DFT results

[PBE+D3(BJ)] rhombohedral Cr1 Ge1 Te3 (space group R3̄), sheet, layer count 2 (remark: doubtful: the gap is so narrow that the bands may be inverted): hole mass (harmonic mean over directions) = 0.208 m_e
[GGA-PBE] rhombohedral Cd1 Pb3 S4(112̄0) surface (space group R3̄m), 8.3 Å slab: calculated smallest direct gap = 1.708 eV
[GGA-PBE] cubic cesium hafnium chloride (Cs₂HfCl₆) (space group Fm3̄m), (110) surface plane, 10.9 Å slab (remark: doubtful: it includes the strain energy of another functional's geometry): surface energy = 0.07 J/m²
[PBE+D3(BJ)] cubic cadmium sulfide(110) surface (space group F4̄3m), 16.8 Å slab: ionization potential = 6.00 eV [expt.: CdS (phase not stated): ionisation energy = 6.7 eV (single crystal, (110) face, 1x1 surface)]
[r2SCAN+rVV10] Ge2Sb4SeTe7 (space group P1), neutral Te vacancy (site 5 of 7), 28-atom cell: mean outward shift of the defect site's first shell of neighbours = -0.167 Å, largest shift of a host atom = 0.382 Å
[GGA-PBEsol] CoNi3Si8 (space group Cmmm), As substituting for Si (next to 2 Co, 2 Ni and 6 Si), 12.5% As: lattice constant a = 7.649 Å, lattice constant b = 10.88 Å, lattice constant c = 3.824 Å, mean distance from the doped site to its 10 nearest neighbours = 2.592 Å, change in volume per atom = 3.713 %
[GGA-PBEsol] monoclinic C1 Hf2 N3 Nb2 (space group Pm): lattice constant a = 5.473 Å, lattice constant b = 3.149 Å, lattice constant c = 5.481 Å
[PBE+D3(BJ)] rhombohedral S1 Se1 W1 (space group R3m), sheet, layer count 5 (remark: doubtful): work function = 5.57 eV
[GGA-PBEsol] MgAlB4 (space group Immm), (100) surface, 7.6 Å film: calculated band gap = 0.00 eV [expt.: bulk MgAlB4 (phase not stated): band gap = 0 eV (a metal, no gap)]
[r²SCAN] FeGa (space group Pm-3m): density of states within about 0.2 eV of the Fermi level = 0.993 states/eV per atom, mean Fermi velocity = 3.636 10⁵ m/s, spin polarisation near the Fermi level = -72.78 %, largest spin moment on one atom = 2.421 μB
[GGA-PBEsol] trigonal Al2 B1 In1 P4(112̄0) surface (space group P3m1), 5.6 Å slab: ionization potential = 5.03 eV
[GGA-PBE] orthorhombic ordered LiTa₀.₅Nb₀.₅O₃ (space group Amm2), Bi dopant on a Ta site, 1 of 4 replaced: lattice constant a = 5.726 Å, lattice constant b = 6.672 Å, lattice constant c = 7.656 Å, mean distance from the doped site to its 5 nearest neighbours = 2.088 Å, change in volume per atom = 1.819 %
[DFT-LDA] BiSb3Se3Te3 (space group Cm), neutral Bi-on-Sb antisite (site 2 of 3), 30-atom cell, from the pure elements (remark: doubtful: it includes the strain energy of another functional's geometry): defect formation energy = -0.36 eV
[MACE-MPA-0 (machine-learned potential)] PdTe2 (space group Pa-3), (111) surface, 3.8 Å film: surface energy = 0.45 J/m²
[GGA-PBE] orthorhombic Au1 La1(010) surface (space group Cmcm), 5.7 Å slab: density of states within about 0.2 eV of the Fermi level = 1.025 states/eV per atom
[GGA-PBEsol] rhombohedral magnesium metagermanate (MgGeO₃) (space group R32): lattice constant a = 5.012 Å, lattice constant c = 13.36 Å, density = 4.966 g/cm³, mean distance to the nearest neighbour = 1.933 Å, mean distance from Ge to its 6 nearest neighbours = 1.927 Å [expt.: MgGeO3 (ilmenite, R-3): density = 4.97 g/cm³]
[r²SCAN] face-centered cubic ruthenium: density of states within about 0.2 eV of the Fermi level = 1.070 states/eV per atom, mean Fermi velocity = 6.900 10⁵ m/s
[GGA-PBEsol] rhombohedral ordered Mg₀.₅Zn₀.₅SnO₃ (space group R3), Cu dopant on a Zn site, 1 of 4 replaced: net spin moment of the cell = 1 μB, largest spin moment on one atom = 0.626 μB
[MACE-MPA-0 (machine-learned potential)] monoclinic ordered Hf₀.₅Zr₀.₅O₂(010) surface (space group Pc), 5.0 Å slab: surface energy = 1.30 J/m²
[GGA-PBE] orthorhombic manganese phosphide(100) surface, 10.4 Å slab: density of states within about 0.2 eV of the Fermi level = 0.647 states/eV per atom, spin polarisation near the Fermi level = -12.81 %, largest spin moment on one atom = 2.432 μB
[GGA-PBE] In2Ga2PSb3 (space group C2): mean distance from Sb to its 4 nearest neighbours = 2.772 Å
[PBE+D3] trigonal ordered SnS₀.₂₅Se₁.₂₅Te₀.₅ (space group P3m1), Bi dopant on a Te site (site 1 of 2), 16.7% Bi-doped: density of states within about 0.4 eV of the Fermi level = 0.277 states/eV per atom
[non-SCC DFTB+LJ (tight binding)] 3R-molybdenum disulfide, sheet, layer count 3: mean electron mass = 0.60 electron masses
[GGA-PBEsol] hexagonal C2 Si1 Ti1 (space group P6₃mc), neutral H interstitial defect, 32-site supercell (remark: doubtful): net spin moment of the cell = 0.003 μB, largest spin moment on one atom = 0.001 μB